First-principles data

cubic double perovskite strontium gallium tantalate was studied in HSE06, where its electronic permittivity equals 3.97, its refractive index equals 1.99, its birefringence equals 0.000, its reflectance below the gap equals 0.110 and its electronic polarisability equals 14.6 Å³ per formula unit.